Calculated properties

Sc4C2TeSe in R3m was studied in r2SCAN+D3(BJ), where its harmonic average of the effective mass of holes over crystal directions equals 0.850 m₀. Within PBEsol, Sn2Ge5Se7 in C2/m, no. 12 is found to have a unit-cell parameter a of 17.47 Å, a lattice constant b of 4.010 Å, a cell parameter along the c axis of 9.896 Å, a volumetric mass density of 5.976 g cm⁻³, a mean nearest-neighbor separation of 2.751 Å and a lattice parameter β (conventional cell) of 112.4 degrees. CaMgF4 in Pmn2_1, no. 31 (on the lattice of SrMgF4) was studied in HSE06@PBE, where its calculated direct gap Eg,dir equals 7.756 eV. ordered AlTe0.5Se0.5 in R3m, no. 160 was studied in HSEsol, where its calculated E_gap equals 1.6 eV. Within HSE06@PBE, tetragonal KSbF6 in P4_2/mcm, no. 132 (at 2.5 GPa) is found to have a calculated direct gap Eg,dir of 7.597 eV. MnFe2Ga in I4/mmm, no. 139 was studied in rVV10, where its magnetization M equals 0.0 μB/atom. Within PBE+rVV10L, WTi2ReS8 in P-6m2, no. 187 is found to have a calculated E_gap of 0.0 eV. Within PBEsol, TiWCo4 in F-43m, no. 216 is found to have a magnetization M of 0.2 μB/atom.